According to r²SCAN on HSE06 geometries, a P-on-O substitution (P_O) in α-quartz SiO2 (charge +1, spin 1, about C1 symmetry, nucleus: O with 2 Si at 1.59 to 1.62 Å, 3.09 Å from the atom with the most spin) (remark: the ground state is unsure; in a test radical the isotropic part was over 25% off the all-electron value) has an isotropic ¹⁷O hyperfine coupling a of -3.90 MHz and an axial ¹⁷O hyperfine coupling b (A∥ = a + 2b) of -3.19 MHz.

According to r²SCAN on HSE06 geometries, an O interstitial (O_i) in monoclinic HfO2 (P2_1/c) (charge -1, spin 1/2, about C1 symmetry, nucleus: O with 2 O at 2.03 to 2.30 Å and 3 Hf at 2.10 to 2.35 Å, part of the defect and with the most spin) (remark: this charge is never the stable one; in a test radical the isotropic part was over 25% off the all-electron value) has an isotropic ¹⁷O hyperfine coupling a of -86.8 MHz and an axial ¹⁷O hyperfine coupling b (A∥ = a + 2b) of -94.0 MHz.